## single-silanol-terminated (101) surface of α-cristobalite SiO$_{2}$ with a hydroxyl density of 4.9 nm⁻², etch step (*NH)(*O)2SiF + H2O(g) → (*NH)(*O)SiF(OH) + *OH (H2O breaking the Si-O back bond; NH in place of one of the site's O neighbours), 1.63 nm² slab model
r2SCAN+rVV10 results
bond length d_Si–O in the product for the bond formed in the reaction: 1.63 Å
bond length d_O–H in the product for the bond formed in the reaction: 0.98 Å